DFT results

DFT (PBEsol) predicts that Al2B2N2AsP (P3m1, No. 156) (2/2 superlattice) (remark: doubtful: the gap is so narrow that the bands may be inverted) has an electron band mass of 0.27 m_0. MACE-MPA-0 (machine-learned potential) gives ordered Hf0.5Zr0.5VSiGe (Pmm2, No. 25) (1/1 superlattice) (remark: doubtful: it relaxed to a cell whose proportions differ from the given one's by over 8%) an E_form of -0.32 eV atom⁻¹. PBE+D3(BJ) gives a sheet of WS2 (two layers, parallel, S over S) an ionization potential (IP) of 5.49 eV. DFT (PBE) gives ordered AlSb0.5As0.5 (Pca21, No. 29) (2/2 superlattice) an E_form of -0.31 eV atom⁻¹. DFT (PBE) predicts that MnFe2Ni (Pmmm, No. 47) has a density ρ of 7.910 g/cc, a mean nearest-neighbor separation of 2.475 Å, a length of lattice vector a of 2.881 Å, a unit-cell edge length b of 4.026 Å, a c-axis lattice parameter of 4.078 Å and a mean bond length at the Ni site for 8-fold coordination of 2.486 Å. rev-vdW-DF2 gives a sheet of PbBr2 a length of lattice vector a of 4.396 Å, a mean nearest-neighbor separation of 3.057 Å and a thickness excluding van der Waals radii of 3.409 Å. DFT (PBE) predicts that ordered Al0.5In0.5GaNAs (Pmm2, No. 25) (2/2 superlattice) has a DOS near E_F (about ±0.4 eV) of 0.139 states/eV per atom. DFT (PBE) predicts that CsSnBrCl2 perovskite (P4/mmm, No. 123) has a volume of 37.3 Å³/atom. DFT (PBEsol) predicts that ordered In0.5Al0.5As0.5Sb0.5 (Pmm2, No. 25) has a length of lattice vector a of 4.294 Å, a unit-cell edge length b of 4.332 Å, a c-axis lattice parameter of 6.092 Å, a density ρ of 4.961 g/cc, a mean nearest-neighbor separation of 2.580 Å and a mean bond length at the Sb site for 4-fold coordination of 2.705 Å. DFT (PBE) predicts that LaPtGe (I41md, No. 109) has a DOS near E_F (about ±0.4 eV) of 0.666 states/eV per atom. MACE-MPA-0 (machine-learned potential) gives Nb2CO (R-3m) a K_0 of 195 GPa. HSE06@PBE predicts that ordered Mg0.25Cd0.25Zn0.5S0.75Te0.25 (Pmm2, No. 25) (2/2 superlattice) (remark: doubtful: differences from other cells or methods may come from unequal k-meshes, smearings or other settings) has a theoretical band gap E_g of 1.29 eV. DFT (PBEsol) gives cristobalite-like GeSe2 (I-42d) an electron band mass of 0.54 m_0. DFT-LDA gives Mn3Fe3Ge2 (P-6m2, No. 187) (remark: doubtful: it includes the strain energy of another functional's geometry) an E_form of -0.05 eV atom⁻¹. r2SCAN meta-GGA gives ordered ZrTa0.5Nb0.5N2 (P21/m, No. 11) (2/2 superlattice) a density ρ of 9.406 g/cc, a mean nearest-neighbor separation of 2.222 Å, a length of lattice vector a of 5.331 Å, a unit-cell edge length b of 3.069 Å, a c-axis lattice parameter of 11.05 Å and a cell angle beta (conventional cell) of 90.22 degrees. DFT (PBEsol) predicts that Co3Pd (Imm2) has a volume of 11.6 Å³/atom.